According to AM05, W2CoCu (P4/mmm) (remark: doubtful: it includes the strain energy of another functional's geometry) has an enthalpy of formation of 0.41 eV per atom. According to GGA-PBE, AlTiCN (R3m) has an enthalpy of formation of -0.83 eV per atom. At the PET-MAD-S 1.6 (machine-learned potential) level, Ta2W2MoN5 (P3m1) shows an enthalpy of formation of -0.67 eV per atom. At the PBE+D3(BJ) level, gold dioxide (Cmcm) (remark: doubtful) shows an enthalpy of formation of 0.27 eV per atom. According to MACE-MPA-0 (machine-learned potential), Ta2MnFe (P4/mmm) has an enthalpy of formation of -0.24 eV per atom. According to rev-vdW-DF2, PbZnSSe (R3m) has an enthalpy of formation of -0.51 eV per atom. At the GGA-PBE level, Dy2MnRu (P3c1) shows an enthalpy of formation of -0.07 eV per atom. According to SevenNet-l3i5 (machine-learned potential), TiPtSi (Pnma) has an enthalpy of formation of -1.02 eV per atom. At the GGA-PBEsol level, Ca3Zn4P4 (Immm) shows an enthalpy of formation of -0.63 eV per atom. According to SevenNet-l3i5 (machine-learned potential), NaLiTa2O6 (R3) has an enthalpy of formation of -2.66 eV per atom. At the GGA-PBEsol level, Sc5In2N7 (I4/mmm) shows an enthalpy of formation of -1.41 eV per atom. According to GGA-PBEsol, PbSrZr2O6 (Amm2) has an enthalpy of formation of -2.97 eV per atom. According to r²SCAN, GeSi4C4Sn (P3m1) (remark: doubtful: it includes the strain energy of another functional's geometry) has an enthalpy of formation of 0.26 eV per atom. According to r²SCAN, Na2CdSe2O6 (R-3m) has an enthalpy of formation of -1.34 eV per atom. At the optB88-vdW level, SnZnS2 (P-6m2) shows an enthalpy of formation of -0.58 eV per atom. According to GGA-PBE, Sr2ZnReO6 (Fm-3m) has an enthalpy of formation of -2.13 eV per atom. According to PW91, ZrWTi2Si4 (Pmm2) (remark: doubtful: it includes the strain energy of another functional's geometry) has an enthalpy of formation of -0.33 eV per atom. In the lab, MgSiO3 (I) shows a formation enthalpy of -1548.9 kJ/mol, or -3.2107 eV/atom (298.15 K, HF solution calorimetry). At the SevenNet-0 (machine-learned potential) level, magnesium metasilicate (Imm2) (started as Imm2) shows an enthalpy of formation of -2.60 eV per atom. According to PET-OMAD-S+D3(BJ) (machine-learned potential), CuAsCl4 (C2/m) has an enthalpy of formation of -0.56 eV per atom. According to vdW-DF-C09, Ba2La2CuO6 (I4/mmm) (remark: doubtful: it includes the strain energy of another functional's geometry) has an enthalpy of formation of -2.81 eV per atom. According to LAK, RhCu3 (Cmmm) (remark: doubtful: it includes the strain energy of another functional's geometry) has an enthalpy of formation of 0.04 eV per atom. At the GGA-PBE level, InSnBr3 (Pnma) (remark: doubtful: it includes the strain energy of another functional's geometry) shows an enthalpy of formation of -0.80 eV per atom. At the MACE-MPA-0 (machine-learned potential) level, YAgOTe (P3m1) (remark: doubtful: it relaxed to a cell whose proportions differ from the given one's by over 8%) shows an enthalpy of formation of -1.43 eV per atom. According to GGA-PBEsol, MnFe3 (P2/m) has an enthalpy of formation of 0.05 eV per atom. According to PET-MAD-S 1.6 (machine-learned potential), Cs4PtPdF12 (R-3m) has an enthalpy of formation of -2.40 eV per atom. According to GGA-PBE, Hf2TiVO8 (Cm) (remark: doubtful: it includes the strain energy of another functional's geometry) has an enthalpy of formation of -3.10 eV per atom. According to GGA-PBE, SrGdCu10 (P6/mmm) has an enthalpy of formation of -0.12 eV per atom. According to PET-OMat-S (machine-learned potential), CuAl7 (R-3m) has an enthalpy of formation of -0.03 eV per atom. According to GGA-PBE, NdRuO3 (Pm-3m) has an enthalpy of formation of -1.89 eV per atom. According to BLYP, CdZn4S5 (R3m) has an enthalpy of formation of -0.82 eV per atom. At the GGA-PBEsol level, Au2InGaO4 (C2/m) shows an enthalpy of formation of -1.09 eV per atom. According to PET-OMAD-S (machine-learned potential), zinc silicon nitride (P-6m2) (remark: doubtful: it includes the strain energy of another functional's geometry) has an enthalpy of formation of 0.30 eV per atom.